{"formula": "InGa4BAs6", "sg": "P-4m2", "case": "Pb substituting for In, 1 in 4", "xc": "HSE06", "calculated max. energy gap near EF [eV]": 0.337, "calculated gap between the highest occupied and lowest unoccupied levels [eV]": 0.000}
{"formula": "4H-Ge", "case": "point defect S_Ge (site 1 of 2), on 1 of 32 sublattice sites", "xc": "LDA", "remark": "doubtful", "substitution energy [eV]": 0.6}
{"formula": "hexagonal HfTiAsP", "sg": "P6̄m2, #187", "case": "point defect Zr_Hf, on 1 of 8 sublattice sites", "xc": "r2SCAN", "lattice parameter a [Å]": 3.642, "lattice parameter c [Å]": 12.20, "⟨d⟩ from the doped site to its 6 NNs [Å]": 2.662, "relative variation of the volume per atom [%]": 0.281}
{"formula": "(001) orthorhombic Pt₂Cu surface", "sg": "Cmcm, #63", "case": "film 7.7 angstroms in thickness", "xc": "HSE06", "WF [eV]": 5.3}
{"formula": "(112̄0) rhombohedral Mg₂Zn₃SSe₄ surface", "sg": "R3m, #160", "case": "film 8.0 angstroms in thickness", "xc": "EV93", "E_vac − E_VBM [eV]": 5.6}
{"formula": "(110) tetragonal TaWGe₂Si₂ surface", "sg": "P4/mmm, #123", "case": "film 6.9 angstroms in thickness", "xc": "HSE12s+SOC", "remark": "doubtful: it includes the strain energy of another functional's geometry", "surface energy γ [J m-2]": 2.2}
{"formula": "orthorhombic MnV₃Cr₃Ru", "sg": "Pmmm, #47", "xc": "r2SCAN", "Γ-point frequency of the computational cell's topmost phonon branch [cm⁻¹]": 336.1, "Voigt-Reuss-Hill Poisson ratio ν_VRH": 0.294, "vL (polycrystal) [km/s]": 7.330, "transverse acoustic velocity vT in polycrystalline form [km/s]": 3.960, "θD^el [K]": 572.8}
{"formula": "rhombohedral In₄GaAl₂As₇", "sg": "R3m, #160", "case": "neutral point defect Vac_As (site 2 of 7), supercell size: 42 atoms", "xc": "HSE06", "calculated gap between the highest occupied and lowest unoccupied levels [eV]": 0.000}
{"formula": "(110) tetragonal Y₅Ag surface", "sg": "P4/mmm, #123", "case": "film 5.0 angstroms in thickness", "xc": "r2SCAN", "mean nearest-neighbor separation [Å]": 3.147, "slab thickness d between the centres of the outermost atoms [Å]": 2.407, "min. internuclear distance [Å]": 2.942}
{"formula": "(110) tetragonal MnPd₃Ga₂ surface", "sg": "P4/mmm, #123", "case": "film 6.6 angstroms in thickness", "xc": "r2SCAN", "magnetization M [Bohr magnetons per atom]": 0.8}
{"formula": "(101̄0) trigonal Sc₂Pt₃Sn surface", "sg": "P3̄m1, #164", "case": "film 4.0 angstroms in thickness", "xc": "r2SCAN", "surface energy γ [J m-2]": 1.3}
{"formula": "tetragonal VNi₆In", "sg": "P4/mmm, #123", "xc": "r2SCAN", "electronic DOS in a window of about ±0.4 eV centered on the Fermi energy [states/eV per atom]": 0.626}
{"formula": "(110) cubic AgCuSn surface", "sg": "F4̄3m, #216", "case": "film 6.4 angstroms in thickness", "xc": "r2SCAN", "remark": "doubtful", "electronic DOS in a window of about ±0.2 eV centered on the Fermi energy [states/eV per atom]": 0.420}
{"formula": "(010) orthorhombic ordered Mg₀.₅Cd₀.₅O surface", "sg": "Pmmn, #59", "case": "film 9.0 angstroms in thickness", "xc": "HSEsol", "calculated minimum direct band gap [eV]": 2.954}
{"formula": "AlB2-type ZrB₂", "sg": "P6/mmm, #191", "case": "point defect Fe_Zr, on 1 of 8 sublattice sites", "xc": "PBEsol+SOC", "electronic DOS in a window of about ±0.4 eV centered on the Fermi energy [states/eV per atom]": 0.190, "total magnetic moment per cell [μ_B]": 3.091, "largest on-site spin moment [μ_B]": 2.680, "largest magnitude of the atomic orbital moment μL [μ_B]": 0.074}
{"formula": "orthorhombic Nb₅Ru", "sg": "Cmmm, #65", "xc": "AM05", "electronic DOS in a window of about ±0.4 eV centered on the Fermi energy [states/eV per atom]": 0.848}
{"formula": "(100) orthorhombic InAl₂NP₂ surface", "sg": "Imm2, #44", "case": "film 9.4 angstroms in thickness", "xc": "vdW-DF2", "E_vac − E_VBM [eV]": 5.6}
{"formula": "monoclinic V₂GeO₆", "sg": "C2/m, #12", "xc": "PBEsol", "electronic DOS in a window of about ±0.2 eV centered on the Fermi energy [states/eV per atom]": 0.616, "spin polarization ratio near the Fermi energy [%]": 98.82, "Hill shear modulus [GPa]": 55.28, "Young's modulus (Voigt–Reuss–Hill average) [GPa]": 146.1, "largest on-site spin moment [μ_B]": 0.836, "Voigt-Reuss-Hill Poisson ratio ν_VRH": 0.321}
{"formula": "(100) orthorhombic YMn₂PN surface", "sg": "Cmcm, #63", "case": "film 3.6 angstroms in thickness", "xc": "HSE12s", "calculated bandgap [eV]": 0.0}
{"formula": "(100) tetragonal Ag₂HgGeTe₄ surface", "sg": "I4̄2m, #121", "case": "film 15.8 angstroms in thickness", "xc": "r2SCAN", "E_vac − E_VBM [eV]": 5.6}
{"formula": "Ti₄In", "case": "(010)-oriented slab, ~8 Å slab cut parallel to {001} of the tetragonal parent structure, with Tl occupying the outermost In sites", "xc": "r2SCAN", "remark": "doubtful", "WF [eV]": 4.0}
{"formula": "(100) monoclinic Pt₂Pd₄In surface", "sg": "C2/m, #12", "case": "film 8.6 angstroms in thickness", "xc": "PET-MAD-S 1.6 (machine-learned potential)", "surface energy γ [J m-2]": 1.9}
{"formula": "rhombohedral Ti₂AlN", "sg": "R3m, #160", "case": "neutral point defect Vac_Ti (site 1 of 2), supercell size: 28 atoms", "xc": "HSE12", "electronic DOS in a window of about ±0.4 eV centered on the Fermi energy [states/eV per atom]": 0.290}
{"formula": "monoclinic GaSi₃C₃N", "sg": "Pm, #6", "case": "point defect Sb_C (site 2 of 3), on 1 of 12 sublattice sites", "xc": "HSE06", "calculated max. energy gap near EF [eV]": 2.921, "calculated gap between the highest occupied and lowest unoccupied levels [eV]": 0.000}
{"formula": "(100) monoclinic InMnF₃ surface", "sg": "C2/m, #12", "case": "film 10.8 angstroms in thickness", "xc": "PBEsol", "remark": "not the ground state", "E_vac − E_VBM [eV]": 4.2}
{"formula": "(110) cubic TiNb₂Sn surface", "sg": "F4̄3m, #216", "case": "film 4.6 angstroms in thickness", "xc": "MACE-MPA-0 (machine-learned potential)", "surface energy γ [J m-2]": 1.5}
{"formula": "hexagonal Sr₃IrN₃", "sg": "P6₃/m, #176", "case": "neutral point defect Vac_Sr, pure-element reservoirs, 28-atom supercell", "xc": "PBEsol", "formation enthalpy [eV]": 2.5}
{"formula": "cubic SnS₂", "sg": "Fd3̄m, #227", "observed": "SnS2 (berndtite, P-3m1): formation enthalpy = -40 kcal/mol", "xc": "PBEsol", "enthalpy of formation [eV/atom]": -0.4}
{"formula": "monoclinic Mg₄FePt₅Pd₄", "sg": "Cm, #8", "case": "pair in the middle configuration", "xc": "HSE06", "electronic DOS in a window of about ±0.4 eV centered on the Fermi energy [states/eV per atom]": 0.337, "spin polarization ratio near the Fermi energy [%]": -8.83, "total magnetic moment per cell [μ_B]": 7.851, "largest on-site spin moment [μ_B]": 3.637}
{"formula": "ZrNbCo4", "sg": "F-43m", "case": "neutral Co vacancy, 24-atom cell", "xc": "r2SCAN", "average displacement of first-nearest-neighbor atoms away from the defect site [Å]": -0.013, "largest host-atom relaxation distance [Å]": 0.180}
{"formula": "tetragonal ZrAu₂", "sg": "I4/mmm, #139", "xc": "LDA", "electronic DOS in a window of about ±0.2 eV centered on the Fermi energy [states/eV per atom]": 0.566, "mean Fermi velocity ⟨vF⟩ [10⁵ m/s]": 2.479}
{"formula": "ZnGaAlSe3Te", "sg": "P1", "case": "As substituting for Te, 1 in 5", "xc": "HSE06", "lattice parameter a [Å]": 5.688, "unit-cell parameter b [Å]": 5.714, "lattice parameter c [Å]": 6.776, "⟨d⟩ from the doped site to its 3 NNs [Å]": 2.452, "relative variation of the volume per atom [%]": -0.763}